Relaxed structures from a DFT study of interstitial C near the interface of nitrided SiO2 on 4H-SiC(11-20)

They can include metastable forms and reference structures, such as a clean host or a free molecule. Learned potentials proposed many of the starting structures, and made any amorphous part.

A periodic cell (C137H8N24O120Si214, net moment 2 μB), relaxed in HSE06:
503
Lattice="10.6618 10.0772 0 -10.6618 10.0772 0 0.2082 1.0451 27.3764" pbc="T T T"
Si -8.018 10.257 0.611
Si 2.629 10.271 0.583
C -7.933 12.214 0.576
C 2.724 12.231 0.559
Si 0.951 12.978 0.643
Si 0.957 2.893 0.652
Si -0.705 5.398 0.692
Si -4.449 7.829 0.724
Si 6.212 7.824 0.686
C -4.353 9.701 0.714
C 6.311 9.701 0.695
Si -2.646 10.493 0.737
Si 8.022 10.494 0.73
Si -0.704 15.48 0.68
Si 4.596 5.292 0.772
N 4.632 7.048 0.829
Si 0.932 7.861 0.768
Si -4.396 12.938 0.796
Si 6.271 12.945 0.792
Si 4.603 15.379 0.788
Si 0.953 17.931 0.778
N -4.44 4.618 0.91
N 0.879 4.653 0.865
N -6.017 7.05 0.918
N -0.649 7.148 0.908
N -9.644 9.615 0.863
N 1.004 9.623 0.851
N -2.811 12.239 0.924
N 7.855 12.24 0.923
N -4.447 14.688 0.904
N 0.88 14.736 0.859
N -0.632 17.227 0.896
C 0.048 2.14 2.144
C -1.719 4.68 2.133
C 7.223 7.182 2.125
Si 3.653 7.768 2.119
C -7.031 9.666 2.135
C 3.618 9.683 2.096
C 0.04 12.22 2.133
C -1.723 14.758 2.123
Si 0.088 0.25 2.179
Si -1.743 2.789 2.185
C 3.588 4.652 2.223
Si -3.488 5.296 2.208
Si 1.825 5.286 2.209
C -3.445 7.182 2.164
C 1.881 7.169 2.206
Si -6.997 7.761 2.213
Si -1.674 7.81 2.19
C -1.697 9.712 2.162
C 8.975 9.713 2.155
Si -5.278 10.35 2.212
Si 0.073 10.331 2.17
Si 5.38 10.355 2.188
C 5.349 12.237 2.248
Si -7.075 12.832 2.209
Si 3.586 12.846 2.193
Si -1.75 12.867 2.182
C 3.59 14.737 2.221
Si -3.492 15.373 2.197
Si 1.825 15.363 2.207
C 1.898 17.241 2.218
Si -1.663 17.887 2.17
C -5.312 12.232 2.257
C 4.533 7.193 3.634
Si 0.928 2.766 3.729
Si -0.828 5.296 3.732
Si -4.354 7.804 3.74
Si 0.966 7.809 3.748
Si 6.324 7.811 3.692
C -9.708 9.695 3.742
C -4.368 9.695 3.735
C 0.941 9.704 3.732
C 6.297 9.705 3.716
Si -7.932 10.299 3.712
Si -2.589 10.334 3.739
Si 8.083 10.34 3.73
Si 2.706 10.354 3.665
C -7.964 12.195 3.728
C 2.686 12.236 3.706
Si 0.914 12.848 3.718
C 0.935 14.735 3.749
Si -0.835 15.372 3.724
C -0.787 17.271 3.724
Si 0.986 17.879 3.745
C -4.37 4.673 3.763
C 0.948 4.662 3.76
Si 4.498 5.291 3.765
C -6.133 7.181 3.773
C -0.818 7.196 3.755
C -2.596 12.237 3.755
C 8.071 12.242 3.756
Si -4.388 12.855 3.771
Si 6.279 12.86 3.761
C -4.375 14.755 3.761
Si 4.5 15.36 3.766
Si 3.61 7.923 5.06
C 7.281 7.191 5.198
C 3.6 9.779 5.197
Si -1.643 17.892 5.249
Si 0.079 0.253 5.28
C 0.062 2.146 5.278
Si -1.708 2.783 5.288
C 3.609 4.622 5.297
C -1.713 4.667 5.275
Si -3.491 5.29 5.295
Si 1.85 5.287 5.299
C -3.478 7.182 5.281
C 1.881 7.195 5.286
Si -7.034 7.797 5.294
Si -1.703 7.805 5.292
C -7.042 9.685 5.267
C -1.711 9.693 5.279
C 8.97 9.708 5.269
Si -5.263 10.313 5.276
Si 0.065 10.321 5.281
Si 5.408 10.351 5.252
C -5.278 12.206 5.291
C 0.053 12.215 5.273
C 5.387 12.236 5.28
Si -7.063 12.81 5.275
Si -1.721 12.843 5.292
Si 3.6 12.835 5.268
C -1.724 14.732 5.272
C 3.605 14.723 5.29
Si -3.499 15.374 5.291
Si 1.828 15.355 5.286
C 1.85 17.251 5.288
C 4.802 7.52 6.317
Si 6.488 7.924 6.708
Si 0.947 2.759 6.823
C -4.386 4.653 6.828
C 0.948 4.653 6.832
Si -0.826 5.286 6.823
C -6.155 7.171 6.831
C -0.815 7.178 6.825
Si -4.379 7.796 6.816
Si 0.966 7.797 6.837
C -9.712 9.684 6.828
C -4.382 9.682 6.816
C 0.95 9.684 6.828
C 6.341 9.778 6.793
Si -7.938 10.305 6.816
Si -2.603 10.314 6.82
Si 2.724 10.306 6.798
Si 8.101 10.375 6.811
C -7.946 12.192 6.827
C -2.611 12.205 6.828
C 2.719 12.204 6.816
C 8.071 12.252 6.826
Si -4.387 12.816 6.826
Si 0.941 12.831 6.815
Si 6.277 12.843 6.821
C -4.396 14.704 6.825
C 0.94 14.721 6.82
Si -0.834 15.358 6.813
Si 4.497 15.353 6.826
C -0.816 17.254 6.814
Si 0.958 17.873 6.821
Si 4.436 5.053 6.93
C 4.235 6.78 7.306
C -3.491 7.171 8.349
C 7.155 7.191 8.311
Si 5.396 10.307 8.338
C 5.376 12.205 8.347
C -1.738 14.726 8.35
Si -3.521 15.365 8.345
Si -1.712 17.878 8.347
C 0.055 2.132 8.363
Si -1.718 2.769 8.372
C -1.721 4.654 8.365
Si 1.809 5.247 8.395
Si -3.499 5.28 8.362
C 1.746 7.153 8.427
Si -7.048 7.789 8.366
Si -1.716 7.792 8.362
C 3.611 9.649 8.351
C -7.055 9.677 8.365
C -1.718 9.681 8.361
C 8.95 9.693 8.353
Si -5.274 10.303 8.353
Si 0.056 10.312 8.372
C -5.287 12.191 8.359
C 0.047 12.206 8.354
Si -7.088 12.75 8.415
Si -1.731 12.834 8.365
Si 3.602 12.83 8.358
C 3.603 14.719 8.358
Si 1.826 15.348 8.355
C 1.839 17.243 8.352
Si 0.064 20.391 8.373
C 3.545 4.508 8.463
Si 3.486 7.771 8.585
Si 0.921 2.734 9.919
C -4.395 4.643 9.893
C 0.914 4.623 9.924
Si 4.474 5.247 9.928
Si -0.854 5.268 9.916
C -6.155 7.167 9.902
C -0.863 7.162 9.915
Si -4.38 7.79 9.885
Si 0.896 7.787 9.94
Si 6.262 7.793 9.874
C -9.726 9.664 9.924
C -4.387 9.677 9.883
C 0.935 9.679 9.93
C 6.271 9.68 9.873
Si -7.951 10.28 9.924
Si -2.612 10.312 9.898
Si 2.715 10.307 9.91
Si 8.051 10.313 9.891
C -2.627 12.207 9.904
C 2.706 12.201 9.904
C 8.037 12.208 9.903
Si -4.406 12.832 9.887
Si 0.925 12.823 9.896
Si 6.259 12.831 9.883
C -4.402 14.727 9.892
C 0.929 14.712 9.888
Si -0.851 15.344 9.889
Si 4.493 15.348 9.891
C -0.832 17.239 9.878
Si 0.947 17.857 9.885
C 4.489 7.155 10.021
C -7.976 12.155 9.952
C 0.024 2.112 11.446
Si -3.525 5.275 11.437
Si 1.816 5.253 11.447
C -3.503 7.171 11.419
C 1.828 7.163 11.442
C 7.166 7.174 11.4
Si -7.036 7.781 11.447
Si -1.725 7.792 11.438
C -1.733 9.685 11.443
C 8.929 9.681 11.433
Si -5.271 10.312 11.411
Si 5.389 10.313 11.408
C -5.292 12.215 11.419
C 0.031 12.2 11.432
C 5.372 12.214 11.412
Si 3.584 12.831 11.449
C -1.751 14.71 11.435
C 3.609 14.723 11.425
Si 1.824 15.334 11.418
Si -3.525 15.356 11.43
C 1.844 17.239 11.404
Si -1.709 17.867 11.413
Si -1.756 2.734 11.462
C -1.756 4.628 11.453
C 3.599 4.634 11.465
Si 3.612 7.788 11.524
C -7.054 9.673 11.461
C 3.6 9.687 11.463
Si 0.044 10.304 11.48
Si -7.086 12.819 11.473
Si -1.754 12.817 11.455
Si 0.045 20.371 11.476
C -4.377 9.683 12.95
C 6.283 9.681 12.946
Si -0.828 15.352 12.942
C -0.779 17.238 12.937
Si 0.874 2.705 13.012
C 0.912 4.61 12.986
Si -0.835 5.272 12.961
Si 4.463 5.276 13.015
C -6.119 7.157 13.011
C -0.79 7.161 12.961
Si -4.358 7.787 12.971
Si 0.977 7.779 12.989
Si 6.309 7.786 12.968
Si -7.966 10.321 13.003
Si -2.602 10.292 13.007
Si 2.692 10.332 13.004
Si 8.061 10.286 13.001
C -8.012 12.204 13.05
C -2.655 12.197 13.031
C 2.652 12.215 13.029
C 8.004 12.191 13.033
Si -4.425 12.839 12.971
Si 0.877 12.79 12.998
Si 6.237 12.835 12.968
C -4.409 14.73 13.011
C 0.919 14.693 12.96
C 6.251 14.725 13.009
Si 4.468 15.354 12.986
Si 0.988 17.854 12.957
C 4.543 7.16 13.065
C 0.938 9.67 13.08
C 0.941 19.741 13.074
N -5.454 12.209 14.243
N 5.208 12.206 14.238
N 2.004 17.171 14.219
N -0.107 1.99 14.318
N 3.471 4.611 14.323
N -3.353 7.128 14.265
N 1.999 7.096 14.251
N -1.664 9.571 14.342
N 9.003 9.566 14.333
N -0.102 12.074 14.307
N 3.476 14.692 14.295
N -3.337 17.205 14.252
Si 1.864 5.36 14.415
Si -1.744 7.808 14.431
Si -5.326 10.449 14.364
Si 5.333 10.446 14.363
Si 1.87 15.439 14.389
Si -3.425 15.451 14.45
Si -1.729 17.882 14.412
Si -1.686 2.754 14.528
C -1.682 4.658 14.544
Si -3.435 5.371 14.454
Si -7.087 7.81 14.469
Si 3.569 7.817 14.509
C -7.021 9.674 14.476
C 3.634 9.684 14.481
Si -1.681 12.839 14.52
Si -7.033 12.938 14.473
Si 3.631 12.943 14.455
C -1.671 14.739 14.53
Si -0.079 10.326 14.56
Si -0.076 20.395 14.559
H -7.529 10.029 15.381
H 3.131 10.053 15.384
O -4.331 10.118 15.582
O 6.322 10.105 15.583
O 0.895 5.151 15.727
O -1.042 7.103 15.741
O 0.909 15.226 15.705
O -1.022 17.181 15.722
O -4.218 4.931 15.796
H -2.256 12.347 15.79
H 8.396 12.336 15.794
O -4.207 15.02 15.796
Si -0.703 5.497 15.912
O -6.509 7.313 15.901
O 4.138 7.335 15.947
Si -0.688 15.574 15.896
O -7.51 12.589 16.007
O 3.142 12.597 15.985
O 0.423 9.91 16.081
O 0.429 19.979 16.081
O 4.155 4.679 17.12
O 4.143 14.756 17.112
Si -4.294 10.012 17.162
Si 6.381 10.016 17.164
Si -4.928 15.127 17.217
Si 5.722 15.128 17.215
O -1.136 5.066 17.41
Si -6.049 7.59 17.42
Si -7.326 13.399 17.416
Si 3.329 13.395 17.4
O -1.119 15.142 17.394
Si 4.63 7.595 17.457
O -5.554 9.114 17.609
O 5.136 9.116 17.645
O -2.923 9.33 17.603
O 7.762 9.346 17.594
Si 0.52 9.968 17.713
Si 0.527 20.055 17.714
O -4.844 6.565 17.753
O 5.833 6.56 17.765
O -4.274 11.482 17.776
O 6.401 11.494 17.761
O 0.406 1.449 18.124
O 1.903 3.58 18.083
O 0.409 11.511 18.142
O 1.897 13.648 18.069
O -4.253 14.071 18.227
O 6.395 14.081 18.234
O -8.721 9.425 18.271
O 1.932 9.396 18.255
O 3.438 7.33 18.51
O -6.443 12.594 18.517
O 4.216 12.583 18.492
O 3.408 17.407 18.459
O -0.608 9.157 18.558
O -0.596 19.244 18.566
Si -4.836 12.647 18.709
Si 5.821 12.648 18.699
Si 0.943 2.67 19.012
Si -0.798 5.028 18.986
Si -2.154 9.287 19.014
Si 8.517 9.294 19.012
Si 0.946 12.744 19.013
Si -0.791 15.103 18.972
O 0.424 6.043 19.324
Si -7.928 8.499 19.341
O 0.432 16.115 19.313
O -0.349 3.541 19.428
Si 2.728 8.507 19.354
O -0.348 13.616 19.421
O -2.775 8.027 19.805
O -2.769 18.109 19.796
O -2.051 5.496 19.905
O -2.407 10.593 19.947
O 8.253 10.597 19.947
O -2.047 15.576 19.886
O -6.727 9.295 20.065
O 3.905 9.343 20.068
O -4.352 12.422 20.215
O 6.299 12.419 20.207
O -8.865 12.256 20.287
O 1.812 12.267 20.285
O 1.769 7.91 20.512
O 1.779 17.975 20.502
Si 0.65 6.783 20.749
Si 0.655 16.853 20.739
Si -2.236 6.864 20.772
Si -2.232 16.941 20.758
Si -3.463 11.294 20.96
Si 7.194 11.3 20.956
O -0.77 7.393 21.241
O -0.765 17.467 21.227
O -4.529 10.164 21.445
O 6.127 10.171 21.444
Si -6.107 9.781 21.469
Si 4.546 9.797 21.473
O -6.927 11.116 21.82
Si -8.313 11.92 21.75
Si 2.35 11.935 21.755
O 1.032 5.711 21.904
O 3.734 11.13 21.854
O 1.029 15.778 21.894
O -3.205 6.627 22.031
O -3.201 16.7 22.017
O -2.619 12.052 22.119
O 8.04 12.062 22.11
O -6.347 8.598 22.541
O 4.308 8.595 22.524
O -9.482 11.06 22.479
O 1.169 11.083 22.475
O -7.993 13.243 22.631
O 2.665 13.263 22.629
O -0.983 4.126 22.653
O -0.984 14.193 22.655
O -3.662 14.309 22.944
Si -2.341 3.29 23.036
Si -2.345 13.362 23.04
O 7 14.31 22.951
Si 0.183 5.157 23.17
Si 0.181 15.229 23.163
Si -3.82 5.81 23.299
Si -3.82 15.887 23.286
O 5.309 6.326 23.55
O -5.353 6.324 23.564
Si -5.715 7.9 23.846
Si 4.939 7.901 23.832
O -0.47 6.364 23.992
O -0.473 16.441 23.976
O -4.261 8.541 24.07
O 6.389 8.552 24.053
Si -9.632 10.855 24.073
Si 1.025 10.867 24.069
Si 2.331 3.396 24.195
O 1.215 4.542 24.239
Si 2.331 13.485 24.195
O 1.207 14.623 24.241
O 10.145 10.739 24.445
O -0.521 10.752 24.449
O -8.749 9.601 24.532
O 1.899 9.602 24.516
O -2.095 12.871 24.567
O 8.583 12.872 24.56
O -2.962 5.999 24.668
O -2.964 16.08 24.656
O -9.001 12.144 24.819
O 1.67 12.15 24.817
O -3.093 10.528 25.023
O 7.572 10.534 25.001
O -1.765 18.348 25.011
Si -1.556 6.668 25.124
O -6.648 8.247 25.134
O 3.996 8.243 25.115
O -1.767 8.266 25.053
O -7.053 13.823 25.1
O 3.609 13.85 25.094
Si -1.557 16.751 25.107
Si -3.22 8.941 25.207
Si 7.446 8.947 25.176
Si -1.77 11.426 25.2
Si 8.899 11.425 25.191
Si -7.804 9.191 25.774
Si 2.842 9.19 25.758
O -1.12 6.139 26.59
O -3.737 8.417 26.637
O 6.951 8.417 26.609
O -7.264 10.506 26.623
O 3.38 10.511 26.6
Si -6.613 14.07 26.63
Si 4.052 14.095 26.624
O -1.12 16.23 26.577
H 0.425 3.629 26.792
O 1.881 8.393 26.788
O -1.499 11.42 26.785
O 9.165 11.419 26.777
O -5.063 13.554 26.846
O 5.6 13.571 26.84
H 0.416 13.716 26.785
O 1.903 18.463 26.8
O 4.117 5.617 26.851
O 4.128 15.718 26.855
H -4.686 11.091 27.201
H 5.988 11.099 27.18

A periodic cell (C137H8N24O120Si214, charge -1, net moment 1 μB), relaxed in HSE06:
503
Lattice="10.6618 10.0772 0 -10.6618 10.0772 0 0.2082 1.0451 27.3764" pbc="T T T"
Si 0.927 2.859 0.612
Si -8.044 10.23 0.606
Si 2.612 10.23 0.616
C -7.954 12.191 0.566
C 2.698 12.19 0.576
Si -0.735 5.372 0.653
Si -4.486 7.804 0.716
Si 6.185 7.798 0.729
C -4.378 9.678 0.71
C 6.283 9.669 0.714
Si -2.665 10.466 0.739
Si 7.991 10.46 0.734
Si 0.925 12.939 0.658
Si -0.731 15.447 0.695
N 0.855 4.626 0.769
Si 4.585 5.268 0.794
Si 0.913 7.835 0.762
Si -4.411 12.915 0.802
Si 6.236 12.909 0.788
Si 4.561 15.343 0.785
Si 0.92 17.898 0.778
N -4.482 4.583 0.889
N -6.056 7.018 0.91
N 4.618 7.017 0.919
N -0.671 7.12 0.888
N -9.67 9.581 0.851
N 0.983 9.596 0.859
N -2.827 12.213 0.927
N 7.82 12.206 0.904
N -4.458 14.665 0.913
N 0.849 14.7 0.863
N -0.665 17.194 0.91
C 0.016 2.101 2.101
C -1.759 4.648 2.085
Si 1.794 5.254 2.127
C -3.476 7.155 2.145
C -7.058 9.643 2.129
C 3.601 9.639 2.135
C 0.022 12.19 2.148
C -1.745 14.728 2.135
Si 0.058 0.216 2.164
Si -1.776 2.757 2.16
C 3.565 4.627 2.217
Si -3.527 5.266 2.183
C 1.859 7.136 2.188
C 7.195 7.152 2.163
Si -7.034 7.735 2.21
Si 3.63 7.731 2.215
Si -1.698 7.78 2.176
C -1.715 9.685 2.158
C 8.946 9.677 2.155
Si -5.302 10.328 2.209
Si 0.06 10.301 2.188
Si 5.355 10.32 2.211
C 5.319 12.202 2.247
Si -7.098 12.808 2.208
Si -1.767 12.838 2.193
Si 3.557 12.802 2.212
C 3.55 14.699 2.219
Si -3.513 15.344 2.217
Si 1.793 15.328 2.21
C 1.86 17.207 2.219
Si -1.695 17.855 2.191
C -5.333 12.21 2.257
C 0.902 4.612 3.614
Si 0.892 2.727 3.684
C -4.43 4.645 3.729
Si -0.874 5.263 3.681
C -0.849 7.168 3.733
Si -4.385 7.788 3.725
Si 0.943 7.783 3.739
Si 6.283 7.779 3.741
C -9.733 9.656 3.727
C -4.389 9.681 3.729
C 0.924 9.673 3.743
C 6.269 9.671 3.734
Si -7.957 10.28 3.712
Si -2.601 10.314 3.74
Si 2.704 10.274 3.725
Si 8.049 10.304 3.73
C -7.988 12.179 3.727
C 2.679 12.176 3.736
C 8.034 12.201 3.728
Si 0.902 12.804 3.741
Si -0.854 15.341 3.736
Si 4.472 5.26 3.773
C -6.166 7.162 3.761
C 4.508 7.158 3.772
C -2.613 12.216 3.761
Si -4.405 12.83 3.775
Si 6.246 12.828 3.755
C -4.396 14.723 3.772
C 0.919 14.702 3.757
Si 4.46 15.337 3.752
C -0.842 17.241 3.755
Si 0.947 17.847 3.752
Si 1.788 5.247 5.134
C 0.011 2.067 5.216
C -1.831 4.623 5.182
Si -3.556 5.276 5.246
C 1.844 7.138 5.216
Si 0.039 0.201 5.257
Si -1.75 2.742 5.256
C 3.572 4.626 5.303
C -3.513 7.169 5.255
C 7.163 7.161 5.283
Si -7.051 7.787 5.289
Si -1.732 7.797 5.27
Si 3.596 7.778 5.296
C -7.057 9.677 5.264
C -1.726 9.681 5.274
C 3.605 9.669 5.272
C 8.927 9.662 5.271
Si -5.275 10.307 5.276
Si 0.074 10.262 5.326
Si 5.38 10.302 5.28
C -5.294 12.201 5.298
C 0.044 12.181 5.29
C 5.373 12.2 5.29
Si -7.079 12.82 5.28
Si -1.725 12.818 5.3
Si 3.588 12.81 5.283
C -1.734 14.712 5.282
C 3.592 14.705 5.29
Si -3.512 15.345 5.303
Si 1.817 15.335 5.289
C 1.834 17.235 5.286
Si -1.726 17.857 5.288
C 0.701 4.461 6.419
Si 0.902 2.678 6.749
Si -0.947 5.263 6.705
C -4.393 4.65 6.815
C -6.161 7.168 6.824
C -0.898 7.15 6.784
Si -4.381 7.79 6.805
Si 6.273 7.793 6.821
C 0.956 9.597 6.85
C -9.72 9.682 6.817
C -4.386 9.68 6.812
C 6.281 9.684 6.816
Si -7.941 10.313 6.815
Si -2.604 10.308 6.819
Si 2.698 10.279 6.828
Si 8.056 10.313 6.812
C -7.952 12.211 6.83
C -2.619 12.206 6.837
C 2.715 12.193 6.827
C 8.051 12.209 6.818
Si -4.397 12.834 6.83
Si 0.94 12.814 6.823
Si 6.274 12.84 6.815
C -4.403 14.725 6.839
C 0.939 14.71 6.827
Si -0.832 15.346 6.819
Si 4.492 15.348 6.821
C -0.826 17.242 6.821
Si 0.948 17.867 6.818
Si 4.468 5.286 6.853
C 4.492 7.182 6.853
Si 0.994 7.433 6.908
C 1.178 5.505 7.242
C -1.7 4.644 8.334
Si -3.483 5.282 8.346
C -3.487 7.173 8.343
Si -1.702 7.788 8.334
Si -5.268 10.318 8.347
C 1.844 17.247 8.348
C 0.066 2.139 8.356
Si -1.711 2.762 8.352
C 3.704 4.644 8.45
C 7.181 7.175 8.353
Si -7.042 7.796 8.358
Si 3.689 7.871 8.428
C -7.048 9.687 8.357
C -1.71 9.678 8.357
C 3.653 9.739 8.374
C 8.953 9.688 8.354
Si 0.082 10.283 8.358
Si 5.412 10.346 8.351
C -5.277 12.21 8.363
C 0.057 12.196 8.364
C 5.399 12.232 8.353
Si -7.052 12.843 8.382
Si -1.715 12.824 8.369
Si 3.611 12.83 8.36
C -1.717 14.718 8.36
C 3.61 14.723 8.359
Si 1.834 15.35 8.354
Si -3.489 15.356 8.366
Si -1.708 17.874 8.352
Si 0.065 20.396 8.368
C 1.981 7.333 8.579
Si 2.052 5.451 8.722
Si 0.958 2.767 9.906
C -4.372 4.659 9.889
Si -0.79 5.294 9.876
C -6.141 7.18 9.896
C -0.785 7.188 9.881
Si -4.363 7.802 9.873
Si 6.328 7.813 9.902
C -9.703 9.687 9.918
C -4.372 9.69 9.877
C 6.304 9.702 9.883
Si -7.927 10.319 9.904
Si -2.589 10.315 9.893
Si 2.738 10.332 9.915
Si 8.075 10.329 9.895
C -7.935 12.214 9.924
C -2.605 12.209 9.914
C 2.724 12.224 9.916
C 8.062 12.221 9.902
Si -4.377 12.839 9.894
Si 0.939 12.827 9.9
Si 6.285 12.85 9.882
C -4.332 14.726 9.929
C 0.948 14.72 9.894
Si -0.826 15.352 9.896
Si 4.512 15.36 9.884
C -0.809 17.25 9.885
Si 0.967 17.873 9.882
C 0.978 4.645 10.013
Si 4.582 5.291 9.951
C 4.576 7.19 9.951
Si 0.988 7.868 9.977
C 0.951 9.735 9.963
C 0.06 2.136 11.44
Si -1.721 2.759 11.448
C -1.711 4.654 11.43
Si -3.486 5.294 11.421
C -3.463 7.19 11.403
C 7.215 7.191 11.429
Si -7.016 7.803 11.437
Si -1.673 7.805 11.413
C -7.036 9.701 11.449
C -1.707 9.698 11.442
C 8.962 9.699 11.435
Si -5.249 10.329 11.405
Si 5.417 10.333 11.409
C -5.265 12.231 11.425
C 5.397 12.234 11.414
Si 3.607 12.851 11.448
C 3.635 14.741 11.425
Si 1.849 15.349 11.417
C 1.866 17.256 11.403
Si -1.669 17.884 11.423
C 3.65 4.671 11.47
Si 1.855 5.279 11.52
C 1.874 7.189 11.486
Si 3.658 7.809 11.473
C 3.631 9.707 11.463
Si 0.063 10.336 11.491
C 0.051 12.226 11.451
Si -1.729 12.831 11.461
Si -7.052 12.853 11.463
C -1.71 14.724 11.453
Si -3.472 15.372 11.454
Si 0.074 20.395 11.47
C -4.353 9.7 12.945
C -0.744 17.255 12.95
Si 0.904 2.727 13.013
C 0.946 4.629 13.035
Si -0.801 5.292 12.953
Si 4.505 5.301 13.023
C -6.088 7.179 13.001
C -0.753 7.18 12.956
C 4.581 7.183 13.041
Si -4.323 7.804 12.955
Si 1.017 7.803 13.012
Si 6.346 7.807 12.978
C 6.316 9.703 12.95
Si -7.939 10.345 12.993
Si -2.576 10.306 13.002
Si 2.721 10.348 13.004
Si 8.092 10.308 12.998
C -7.981 12.23 13.042
C -2.629 12.212 13.039
C 2.681 12.232 13.033
C 8.037 12.213 13.025
Si 0.905 12.81 13.007
Si -4.395 12.857 12.977
Si 6.268 12.856 12.962
C -4.371 14.748 13.03
C 0.954 14.712 12.97
C 6.284 14.746 13
Si -0.791 15.369 12.952
Si 4.5 15.375 12.978
Si 1.02 17.874 12.958
C 0.965 9.694 13.095
C 0.97 19.762 13.071
N -5.426 12.228 14.249
N 5.241 12.229 14.24
N 2.04 17.192 14.22
N -0.078 2.006 14.317
N 3.507 4.636 14.334
N -3.324 7.146 14.256
N 2.033 7.12 14.285
N -1.64 9.588 14.341
N 9.03 9.585 14.336
N -0.074 12.095 14.322
N 3.514 14.714 14.296
N -3.307 17.225 14.272
Si -3.407 5.391 14.446
Si -1.715 7.825 14.42
Si -5.301 10.466 14.357
Si 5.363 10.469 14.36
Si 1.907 15.46 14.391
Si -1.698 17.901 14.42
Si -1.658 2.773 14.519
C -1.654 4.677 14.538
Si 1.896 5.385 14.451
Si -7.052 7.831 14.46
Si 3.61 7.837 14.494
C -6.995 9.695 14.467
C 3.667 9.702 14.481
Si -1.653 12.856 14.526
Si -7.005 12.96 14.468
Si 3.662 12.963 14.451
C -1.638 14.758 14.541
Si -3.392 15.471 14.466
Si -0.055 10.345 14.563
Si -0.049 20.413 14.553
H -7.505 10.048 15.372
H 3.163 10.066 15.384
O -4.313 10.13 15.58
O 6.344 10.124 15.588
O -1.019 7.121 15.737
O 0.946 15.251 15.713
O -0.99 17.201 15.732
O -4.193 4.955 15.793
O 0.922 5.179 15.764
H -2.231 12.367 15.797
H 8.423 12.357 15.786
O -4.169 15.04 15.818
Si -0.681 5.515 15.909
O -6.477 7.337 15.898
O 4.204 7.349 15.926
Si -0.652 15.594 15.901
O -7.494 12.608 16.001
O 3.167 12.616 15.982
O 0.436 9.921 16.089
O 0.449 19.991 16.079
O 4.176 4.691 17.128
O 4.163 14.772 17.116
Si -4.272 10.028 17.158
Si 6.398 10.028 17.166
Si -4.907 15.142 17.23
Si 5.744 15.143 17.21
O -1.137 5.078 17.401
Si -6.025 7.607 17.419
Si 4.65 7.61 17.449
Si -7.308 13.41 17.412
Si 3.349 13.409 17.397
O -1.086 15.16 17.399
O -5.529 9.13 17.617
O -2.9 9.347 17.597
O 7.774 9.349 17.596
O 5.15 9.132 17.65
Si 0.527 9.98 17.717
Si 0.538 20.064 17.709
O -4.825 6.577 17.757
O 5.844 6.573 17.787
O -4.249 11.498 17.773
O 6.425 11.504 17.77
O 0.42 1.458 18.12
O 1.923 3.588 18.087
O 0.409 11.525 18.141
O 1.917 13.653 18.072
O -4.24 14.085 18.245
O 6.413 14.092 18.23
O -8.713 9.43 18.269
O 1.938 9.417 18.27
O 3.437 7.345 18.48
O -6.428 12.597 18.51
O 4.234 12.594 18.489
O 3.429 17.422 18.458
O -0.595 9.167 18.569
O -0.584 19.257 18.568
Si -4.822 12.656 18.71
Si 5.839 12.661 18.698
Si 0.955 2.678 19.008
Si -0.795 5.032 18.974
Si -2.145 9.292 19.013
Si 8.528 9.3 19.014
Si 0.959 12.751 19.011
Si -0.769 15.116 18.977
O 0.425 6.048 19.314
Si -7.917 8.51 19.339
Si 2.732 8.506 19.349
O 0.453 16.126 19.327
O -0.34 3.547 19.417
O -0.328 13.629 19.427
O -2.773 8.026 19.79
O -2.758 18.114 19.799
O -2.048 5.494 19.898
O -2.028 15.585 19.89
O -2.407 10.589 19.955
O 8.255 10.599 19.951
O -6.722 9.319 20.058
O 3.912 9.33 20.073
O -4.35 12.42 20.218
O 6.308 12.428 20.209
O -8.863 12.259 20.289
O 1.817 12.261 20.284
O 1.778 7.897 20.506
O 1.795 17.985 20.506
Si 0.647 6.781 20.743
Si -2.238 6.864 20.759
Si -2.22 16.948 20.763
Si 0.667 16.868 20.751
Si -3.462 11.295 20.966
Si 7.192 11.299 20.958
O -0.774 7.397 21.23
O -0.756 17.483 21.232
O 6.122 10.174 21.443
Si -6.112 9.791 21.47
Si 4.543 9.794 21.479
O -4.532 10.17 21.457
O -6.933 11.124 21.831
Si -8.322 11.922 21.756
Si 2.337 11.925 21.759
O 1.014 5.7 21.895
O 3.725 11.123 21.857
O 1.031 15.798 21.914
O -3.22 6.624 22.008
O -3.194 16.701 22.018
O -2.612 12.056 22.116
O 8.035 12.051 22.118
O -6.371 8.598 22.526
O 4.307 8.594 22.531
O -9.493 11.057 22.475
O 1.154 11.068 22.468
O -8.011 13.246 22.635
O 2.639 13.252 22.637
O -0.997 4.112 22.663
O -0.983 14.202 22.664
O -3.66 14.308 22.938
O 6.983 14.304 22.927
Si -2.36 3.282 23.043
Si -2.341 13.363 23.043
Si 0.166 5.153 23.167
Si 0.176 15.244 23.178
Si -3.845 5.804 23.27
Si -3.823 15.886 23.283
O -5.38 6.317 23.528
O 5.302 6.318 23.538
Si -5.749 7.889 23.831
Si 4.928 7.889 23.84
O -0.497 6.368 23.968
O -0.486 16.452 23.989
O -4.3 8.537 24.06
O 6.381 8.53 24.07
Si -9.659 10.853 24.071
Si 1 10.854 24.064
Si 2.312 3.396 24.201
O 1.198 4.547 24.239
Si 2.303 13.473 24.203
O 1.204 14.636 24.252
O -0.546 10.723 24.437
O 10.113 10.747 24.428
O -8.791 9.591 24.534
O 1.9 9.607 24.508
O -2.993 5.995 24.638
O -2.095 12.86 24.566
O 8.54 12.863 24.57
O -2.975 16.073 24.656
O -9.023 12.141 24.814
O 1.615 12.148 24.813
O -1.806 8.262 25.03
O -3.122 10.523 25.005
O 7.541 10.517 25.015
Si -1.59 6.666 25.098
O -6.694 8.22 25.112
O 3.981 8.229 25.118
O -7.071 13.822 25.101
O 3.585 13.806 25.103
Si -1.573 16.742 25.127
O -1.788 18.34 25.061
Si -3.258 8.937 25.197
Si 7.417 8.932 25.213
Si -1.79 11.407 25.195
Si 8.867 11.413 25.196
Si -7.843 9.166 25.771
Si 2.825 9.179 25.762
O -1.166 6.124 26.556
O -3.778 8.406 26.62
O 6.895 8.397 26.634
O -7.292 10.475 26.615
O 3.367 10.485 26.619
Si -6.626 14.059 26.636
Si 4.018 14.052 26.637
O -1.144 16.198 26.587
H 0.413 3.564 26.75
O 1.848 8.378 26.766
O -1.525 11.391 26.779
O 9.141 11.386 26.779
O -5.077 13.538 26.845
O 5.566 13.529 26.838
H 0.393 13.675 26.798
O 1.865 18.432 26.793
O 4.113 5.607 26.857
O 4.084 15.679 26.853
H -4.708 11.074 27.198
H 5.948 11.058 27.202
